## tetragonal La₄Bi₂Te (space group I4/mmm)
r2SCAN+rVV10 results
density: 7.56 g/cm³
energy above competing phases: 17 meV/atom
cohesive energy: 4.80 eV/atom
states at Fermi level: 0.64 per eV per atom

## monoclinic Na₄Cu₃GaO₈ (space group P2/m)
r2SCAN+U results
density: 4.57 g/cm³

## ferrielectric CIPS
r²SCAN results
density: 3.26 g/cm³
energy above competing phases: 0 meV/atom
cohesive energy: 3.53 eV/atom

## orthorhombic CoTi₆N₄ (space group Cmcm)
r2SCAN+rVV10 results
density: 5.62 g/cm³
energy above competing phases: 18 meV/atom
cohesive energy: 6.48 eV/atom
states at Fermi level: 0.47 per eV per atom

## monoclinic CuMg₂InSe₄ (space group Cm)
r2SCAN+rVV10 results
density: 4.49 g/cm³
energy above competing phases: 42 meV/atom
cohesive energy: 3.61 eV/atom

## triclinic Au₂V₂O₇ (space group P1̄)
r2SCAN+U results
density: 5.79 g/cm³
energy above competing phases: 81 meV/atom

## Ca2RuGe2 (space group C2/m)
r2SCAN+rVV10 results
density: 5.07 g/cm³
energy above competing phases: 35 meV/atom
cohesive energy: 4.48 eV/atom
states at Fermi level: 0.54 per eV per atom

## tetragonal ordered Mg₀.₈Zn₀.₂Se (space group I4̄)
r2SCAN+rVV10 results
density: 3.66 g/cm³
energy above competing phases: 27 meV/atom
cohesive energy: 3.56 eV/atom